Calculated properties

Q: What does r²SCAN give for a missing nitrogen atom with 2 added hydrogen atoms near the Si(001)/Si3N4 interface (2.1 Å into the amorphous Si3N4 from interface 1) (remark: one site in one model; the defect moves or rebonds away from this site; not checked against measurements)?
A: The total detachment energy of 2 H to free atoms at unchanged charge state +1 is 4.49 eV.